DFT results

We ran r²SCAN on germanium substituting for zirconium adjacent to hafnium substituting for zirconium (Ge_Zr–Hf_Zr) in baddeleyite (zirconia) (defect charge of 0) and found that its Bader effective charge of an individual O atom at a distance of 1.2 Å from the defect center is -1.30 e, its Bader effective charge of an individual O atom at a distance of 1.3 Å from the defect center is -1.30 e, its Bader effective charge of an individual O atom at a distance of 2.4 Å from the defect center is -1.30 e, its Bader effective charge of an individual O atom at a distance of 2.5 Å from the defect center is -1.32 e, its Bader effective charge of an individual O atom at a distance of 2.6 Å from the defect center is -1.36 e and its Bader effective charge of an individual O atom at a distance of 2.7 Å from the defect center is -1.33 e.